Compound & Symmetry & Case & Theory & Remark & Result & measured \\
\hline
Y2ScAlN4 & Cmmm & - & LMBJ & - & hole effective mass (harmonic mean over directions) 0.426 m_0 & - \\
Rh2O3(III)-type In$_2$O$_3$ & - & - & GW (G0W0 from PBE) & - & calculated E$_g$ 1.96 eV & In2O3 (bixbyite): optical gap = 3.7 eV (onset of strong direct absorption, not the fundamental gap, optical absorption) \\
Y$_6$P$_2$SbAs$_3$ & Cm, No. 8 & - & DFT-PBEsol & - & E$_{form}$ -1.53 eV per atom & - \\
Nb2RuPd3Si4 & P-4m2 & at 15 GPa & TPSS & - & D(E) averaged from about 0.2 eV below to about 0.2 eV above E$_F$ 0.520 states/eV per atom & - \\
intermetallic CrNi$_2$Al & Pm-3m, No. 221 & - & MS-PBEl & not the ground state; doubtful: it includes the strain energy of another functional's geometry & E$_{form}$ -0.25 eV per atom & - \\
intermetallic W$_2$CoPt & Pmmm, No. 47 & - & LAK & doubtful: it includes the strain energy of another functional's geometry & E$_{form}$ 0.06 eV per atom & - \\
Te & C2/c, No. 15 & - & rev-vdW-DF2 & doubtful: the gap is so narrow that the bands may be crossed or inverted & calculated smallest direct gap 0.236 eV & Te (P3121): band gap = 0.33 eV (298 K) \\
PbHgSe2 & C2/m & - & DFT-PBEsol & - & D(E) averaged from about 0.2 eV below to about 0.2 eV above E$_F$ 0.170 states/eV per atom & - \\
lead cadmium tin selenide (PbCdSn$_2$Se$_4$) & Imma, No. 74 & - & PET-OMat-S (machine-learned potential) & - & volume per atom 27.5 Å3/atom & - \\
Ta$_6$GeSb & Pm-3, No. 200 & - & DFT (r2SCAN) & - & E$_{form}$ -0.16 eV per atom & - \\
Mn$_2$LaSiN & Cmcm, No. 63 & - & DFT-PBEsol & - & net magnetic moment μ 0.00 μ_B/atom & - \\
lutetium copper oxide (LuCuO$_2$) & R-3m, No. 166 & [1-100] axis strained uniaxially by -1.6% & DFT (r2SCAN) & - & volume per atom 14.5 Å3/atom & - \\
Sn$_2$Pb$_4$S$_3$Se$_3$ & Cm, No. 8 & - & MS-PBEl & - & hole effective mass (harmonic mean over directions) 0.141 m_0 & - \\
Rb2Li2HfTe4 & C2/m & - & DFT (r2SCAN) & - & mean distance d$_{avg}$ of the 6 nearest atoms from the Li site 2.849 angstrom & - \\
zirconium hafnium platinum selenide (Zr$_2$Hf$_2$PtSe$_{10}$) & P3m1, No. 156 & - & r²SCAN+rVV10 & - & volume per atom 24.7 Å3/atom & - \\
intermetallic Ag$_6$ZnGa & P-6m2, No. 187 & at 3 gigapascals & PBEsol+SOC & doubtful: the k-mesh, or the interpolation on it, may be too coarse & D(E) averaged from about 0.2 eV below to about 0.2 eV above E$_F$ 0.287 states/eV per atom & - \\
LiNbO3-type TaLiO$_3$ & - & - & DFT-PBEsol & doubtful & CBM effective mass 0.94 m_0 & - \\
intermetallic Ti$_4$CoNi$_3$ & P-1, No. 2 & ordering with P-1 symmetry, 38% of pairs unlike & DFT (r2SCAN) & - & calculated E$_g$ 0.00 eV & - \\
strontium aluminum oxide (SrAl$_2$O$_4$) & P2$_1$, No. 4 & -1.5% biaxial strain parallel to (100), zero out-of-plane strain & DFT (r2SCAN) & - & CBM effective mass 0.43 m_0 & - \\
gadolinium aluminum hydride (GdAlH$_6$) & R-3m, No. 166 & - & PBEsol+D3 & - & net magnetic moment μ 0.88 μ_B/atom & - \\
Cs2PuCl6 & P-3m1 & - & HISS & - & largest atomic spin magnetic moment 3.934 μB & - \\
scandium bismuth iron oxide (ScBiFe$_2$O$_6$) & R3, No. 146 & FM state & DFT-PBEsol & doubtful & volume per atom 10.9 Å3/atom & - \\
calcium zirconium tin sulfide (Ca$_2$ZrSnS$_6$) & P2$_1$/c, No. 14 & (001) in-plane biaxial strain of -0.8% & HSE06@PBE & - & calculated E$_g$ 1.67 eV & - \\
gold bismuth telluride (Au$_3$BiTe$_4$) & C2/m, No. 12 & - & MS-B86bl & - & D(E) averaged from about 0.2 eV below to about 0.2 eV above E$_F$ 0.337 states/eV per atom & - \\
Sr$_4$Ba$_2$N$_3$H$_3$ & C2/m, No. 12 & - & DFT (r2SCAN) & - & volume per atom 20.7 Å3/atom & - \\
yttrium scandium indium carbide (YSc$_2$InC) & P4/mmm, No. 123 & - & DFT-PBEsol & - & lowest Γ-point phonon frequency excluding acoustic modes (imaginary reported as negative) 105.0 1/cm & - \\
palladium platinum zinc telluride (PdPtZnTe$_6$) & P312, No. 149 & - & DFT-PBEsol & - & volume per atom 24.3 Å3/atom & - \\
Sc6In2N & Fm-3m & +3% biaxial strain in the (111) plane, other dimensions held & rSCAN & - & calculated E$_g$ 0.00 eV & - \\
Sn$_6$Se$_5$S & P-62m, No. 189 & - & MACE-MPA-0 (machine-learned potential) & - & volume per atom 27.6 Å3/atom & - \\
intermetallic ZrCoNiZn & F222, No. 22 & - & PET-OMat-S (machine-learned potential) & doubtful: it relaxed to a cell whose proportions differ from the given one's by over 8% & lowest Γ-point phonon frequency excluding acoustic modes (imaginary reported as negative) 154.9 1/cm & - \\
intermetallic Co$_3$PtNi$_2$ & P3m1, No. 156 & - & DFT (LDA) & - & volume per atom 11.1 Å3/atom & - \\
ordered LaAs$_{0.8}$Sb$_{0.2}$ & R-3m, No. 166 & - & SevenNet-l3i5 (machine-learned potential) & - & bulk modulus B$_0$ 62 GPa & - \\